DFT results

CdTe (cadmium(II) telluride) (space group F-43m) ([100] compression with full transverse and shear relaxation) was studied in DFT-r2SCAN, where its transverse strain (along [010], at 12% compressive strain) equals 5.1 %, its transverse strain (along [010], at 14% compressive strain) equals 6.0 %, its transverse strain (along [010], at 16% compressive strain) equals 6.9 %, its transverse strain (along [010], at 18% compressive strain) equals 7.8 %, its transverse strain (along [010], at 20% compressive strain) equals 8.6 % and its transverse strain (along [010], at 22% compressive strain) equals 9.5 %. Within DFT-r2SCAN, Ti₂N (dititanium nitride) (space group P4₂/mnm) (anti-rutile-type structure, in tension along [001], other stresses relaxed) is found to have a transverse strain (perpendicular to the load and to [100], at 30% tensile strain) of -5.7 %, a transverse strain (perpendicular to the load and to [100], at 32.5% tensile strain) of -6.2 % and a transverse strain (perpendicular to the load and to [100], at 35% tensile strain) of -6.6 %. TiB₂ (titanium diboride) (space group P6/mmm) (AlB₂-type, uniaxial tension along [2-1-10], other stress components relaxed) was studied in DFT-r2SCAN (remark: past the first instability in r2SCAN), where its transverse strain (along [0001], at 20% tensile strain) equals -2.7 %, its transverse strain (along [0001], at 22.5% tensile strain) equals -3.0 %, its transverse strain (along [0001], at 25% tensile strain) equals -3.1 %, its transverse strain (along [0001], at 27.5% tensile strain) equals -3.3 %, its transverse strain (along [0001], at 30% tensile strain) equals -3.5 % and its transverse strain (along [0001], at 32.5% tensile strain) equals -3.6 %. SiO2 (space group P41212) (α-cristobalite structure, in tension along [100], other stresses relaxed) was studied in DFT-r2SCAN, where its transverse strain (perpendicular to the load and to [010], at 8.8% tensile strain) equals 0.7 %, its transverse strain (perpendicular to the load and to [010], at 9.1% tensile strain) equals 0.5 %, its transverse strain (perpendicular to the load and to [010], at 9.4% tensile strain) equals 0.3 %, its transverse strain (perpendicular to the load and to [010], at 10% tensile strain) equals -0.1 %, its transverse strain (perpendicular to the load and to [010], at 12.5% tensile strain) equals -2.1 % and its transverse strain (perpendicular to the load and to [010], at 15% tensile strain) equals -4.0 %.